| formula | symmetry | system | functional | remark | result |
|---|---|---|---|---|---|
| HP-bismuth oxide | - | +1.6% biaxial strain in the (10-10) plane, other dimensions held | r²SCAN | - | nearest-neighbor distance averaged over all atoms 2.118 Å; minimum first-shell distance around Bi 2.109 Å; longest center-to-vertex distance in the Bi coordination polyhedron 2.452 Å |
| ZrWSe$_{4}$ | P2/m, #10 | on the lattice of ZrTiSe4 | rVV10 | - | nearest-neighbor distance averaged over all atoms 2.644 Å; mean bond length between the W site and its 6 nearest neighbours 2.629 Å |
| Ag$_{2}$HgGeSe$_{4}$ | I-42m, #121 | on the lattice of K2HgGeSe4 | HSE06 | - | nearest-neighbor distance averaged over all atoms 2.676 Å; mean bond length between the Ag site and its 14 nearest neighbours 3.656 Å |
| Pb$_{2}$MgSnTe$_{4}$ | R3m, #160 | on the lattice of Pb2CdSnTe4 | PBEsol | - | nearest-neighbor distance averaged over all atoms 3.111 Å; mean bond length between the Mg site and its 6 nearest neighbours 3.016 Å |
| MgScCuSn | F-43m, #216 | on the lattice of MgScPdSn | r²SCAN | - | nearest-neighbor distance averaged over all atoms 2.929 Å; mean bond length between the Cu site and its 8 nearest neighbours 2.929 Å |
| Mg3Zn4S5Se2 | R3m | +1.2% shear strain between [0001] and [11-20] | HSE06 | - | nearest-neighbor distance averaged over all atoms 2.399 Å; minimum first-shell distance around Mg 2.428 Å; longest center-to-vertex distance in the Mg coordination polyhedron 2.569 Å |
| HgZnSe2 | I-42d | on the lattice of CdZnSe2 | PBEsol | - | nearest-neighbor distance averaged over all atoms 2.486 Å; mean bond length between the Hg site and its 4 nearest neighbours 2.641 Å |
| ScInN$_{2}$ | C2/m, #12 | +2.4% uniaxial strain along [001], other dimensions held | r²SCAN | - | nearest-neighbor distance averaged over all atoms 2.284 Å; minimum first-shell distance around N 2.257 Å; longest center-to-vertex distance in the N coordination polyhedron 2.393 Å |
| Sn2Cd3S2Te3 | C2/m | on the lattice of Sn2Ge3S2Te3 | PBEsol | - | nearest-neighbor distance averaged over all atoms 2.852 Å; mean radius of the first coordination shell around the cadmium site 2.913 Å |
| C15 TiCo$_{2}$ | Fd-3m, #227 | +1.8% shear strain between [001] and [110] | r²SCAN | - | nearest-neighbor distance averaged over all atoms 2.445 Å; minimum first-shell distance around Co 2.311 Å; longest center-to-vertex distance in the Co coordination polyhedron 2.341 Å |
| Cs$_{2}$K$_{2}$Mg$_{4}$SbAs$_{3}$ | I4mm, #107 | +1.5% biaxial strain in the (001) plane, other dimensions held | HSE06 | - | nearest-neighbor distance averaged over all atoms 3.047 Å; minimum first-shell distance around Sb 2.909 Å; longest center-to-vertex distance in the Sb coordination polyhedron 2.909 Å |
| Ca$_{3}$Sc$_{4}$O$_{9}$ | R3, #146 | on the lattice of Sr3Sc4O9 | r²SCAN | - | nearest-neighbor distance averaged over all atoms 2.145 Å; mean radius of the first coordination shell around the calcium site 2.441 Å |
| In$_{7}$As$_{2}$Bi$_{5}$ | R3m, #160 | on the lattice of In7As2Sb5 | r²SCAN | - | nearest-neighbor distance averaged over all atoms 2.747 Å; mean bond length between the Bi site and its 4 nearest neighbours 2.831 Å |
| ZnTeO$_{4}$ | P2/c, #13 | +3.6% biaxial strain in the (010) plane, other dimensions held | HSE06 | - | nearest-neighbor distance averaged over all atoms 1.943 Å; minimum first-shell distance around O 1.869 Å; longest center-to-vertex distance in the O coordination polyhedron 2.320 Å |
| B$_{7}$NAs$_{6}$ | I-4m2, #119 | on the lattice of B7NP6 | r²SCAN | - | nearest-neighbor distance averaged over all atoms 1.903 Å; mean bond length between the As site and its 4 nearest neighbours 1.948 Å |
| La4RuCu | Cmmm | on the lattice of La4RuIr | r²SCAN | - | nearest-neighbor distance averaged over all atoms 2.818 Å; mean bond length between the Cu site and its 6 nearest neighbours 2.946 Å |
| Rh$_{3}$Cu$_{2}$In | P4/mmm, #123 | on the lattice of Rh3Zn2In | r²SCAN | - | nearest-neighbor distance averaged over all atoms 2.621 Å; mean bond length between the Cu site and its 14 nearest neighbours 2.786 Å |
| Hg$_{2}$Ga$_{2}$S$_{3}$Se | Cm, #8 | on the lattice of In2Ga2S3Se | r2SCAN+rVV10 | - | nearest-neighbor distance averaged over all atoms 2.334 Å; mean bond length between the Hg site and its 4 nearest neighbours 2.604 Å |
| V3Fe5 | R32 | on the lattice of Mn3Fe5 | r²SCAN | doubtful | nearest-neighbor distance averaged over all atoms 2.415 Å; mean bond length between the V site and its 14 nearest neighbours 2.754 Å |
| AuGaSnS4 | I-4 | on the lattice of AgGaSnS4 | r²SCAN | - | nearest-neighbor distance averaged over all atoms 2.345 Å; mean bond length between the Au site and its 4 nearest neighbours 2.522 Å |
| CdZnGeO$_{4}$ | Imma, #74 | on the lattice of CdZnSnO4 | r²SCAN | - | nearest-neighbor distance averaged over all atoms 2.006 Å; mean bond length between the Ge site and its 6 nearest neighbours 2.006 Å |
| CsLaTe$_{2}$ | R3m, #160 | +2.4% uniaxial strain along [11-20], other dimensions held | HSE06 | - | nearest-neighbor distance averaged over all atoms 3.407 Å; minimum first-shell distance around Cs 3.852 Å; longest center-to-vertex distance in the Cs coordination polyhedron 3.966 Å |
| ZnZr3 | Pmmn | on the lattice of MgZr3 | r²SCAN | - | nearest-neighbor distance averaged over all atoms 3.104 Å; mean bond length between the Zn site and its 12 nearest neighbours 3.173 Å |
| FrRbAg$_{2}$Te$_{2}$ | P-3m1, #164 | +1.12% shear strain between [11-20] and [1-100] | HSE06 | - | nearest-neighbor distance averaged over all atoms 3.167 Å; minimum first-shell distance around Rb 3.800 Å; longest center-to-vertex distance in the Rb coordination polyhedron 3.834 Å |